Computed values

Crystal & Symmetry & Case & Method & Result \\
\hline
Mg$_3$Sb$_2$P$_4$ & P$\bar{4}$3m, No. 215 & +3.6% biaxial strain in the (001) plane & MACE-MPA-0 (machine-learned potential) & volume 26.2 Å³/atom \\
LuBiAl$_2$O$_6$ & P4/mmm, No. 123 & - & SevenNet-0 (machine-learned potential) & formation energy -2.62 eV/atom \\
ScCu$_3$In$_2$O$_6$ & C2/m, No. 12 & -0.75% uniaxial strain along [100] & PBE & lattice constant a 11.69 Å; lattice constant b 3.328 Å; lattice constant c 9.679 Å; density 5.588 g/cm³; mean distance to the nearest neighbour 1.928 Å; shortest distance from Cu to its first shell of neighbours 1.839 Å \\
Nb$_2$Mo$_2$CP$_3$ & P3m1, No. 156 & - & SCAN & density of states within about 0.2 eV of the Fermi level 0.285 states/eV per atom \\